Simulation summary

- Hf5ZrC4 (C2/m, No. 12): r²SCAN states at the Fermi level per eV per atom of its element (Hf 5d) 0.89, states at the Fermi level per eV per atom of its element (Zr 4d) 0.29, states at the Fermi level per eV per atom of its element (C 2p) 0.16
- TiNb14Ir (Cmmm): r²SCAN states at the Fermi level per eV per atom of its element (Ti 3d) 1.70, states at the Fermi level per eV per atom of its element (Nb 4d) 1.00, states at the Fermi level per eV per atom of its element (Ir 5d) 0.32
- VZn (P4/mmm, No. 123): r²SCAN states at the Fermi level per eV per atom of its element (V 3d) 0.82, states at the Fermi level per eV per atom of its element (Zn 3d) 0.016
- Ti3Ni2IrGa3 (P-62m): r²SCAN states at the Fermi level per eV per atom of its element (Ti 3d) 0.57, states at the Fermi level per eV per atom of its element (Ni 3d) 0.45, states at the Fermi level per eV per atom of its element (Ir 5d) 0.26, states at the Fermi level per eV per atom of its element (Ga 4s) 0.011, states at the Fermi level per eV per atom of its element (Ga 4p) 0.16
- Mn3N2 (R-3c): r²SCAN states at the Fermi level per eV per atom of its element (Mn 3d) 0.30, states at the Fermi level per eV per atom of its element (N 2p) 0.15
- Sc2Ir4GaAl (P4/mmm, No. 123): r²SCAN states at the Fermi level per eV per atom of its element (Sc 3d) 0.045, states at the Fermi level per eV per atom of its element (Ir 5d) 0.10, states at the Fermi level per eV per atom of its element (Ga 4s) 0.00, states at the Fermi level per eV per atom of its element (Ga 4p) 0.025, states at the Fermi level per eV per atom of its element (Al 3p) 0.023
- Ca5In2Bi6 (Pbam, No. 55): r2SCAN+rVV10 states at the Fermi level per eV per atom of its element (Ca 3d) 0.078, states at the Fermi level per eV per atom of its element (In 5s) 0.005, states at the Fermi level per eV per atom of its element (In 5p) 0.043, states at the Fermi level per eV per atom of its element (Bi 6s) 0.007, states at the Fermi level per eV per atom of its element (Bi 6p) 0.27
- Co3Ni12Ir (P4/mmm, No. 123): r²SCAN states at the Fermi level per eV per atom of its element (Co 3d) 1.08, states at the Fermi level per eV per atom of its element (Ni 3d) 0.97, states at the Fermi level per eV per atom of its element (Ir 5d) 0.95